DFT results

- MgV2O2F8 (C2/m), at 300 kelvin: r2SCAN+rVV10 frequency below which phonons contribute 50% of κL in 100 nm grains 67 cm⁻¹, frequency below which phonons contribute 90% of κL in 100 nm grains 334 cm⁻¹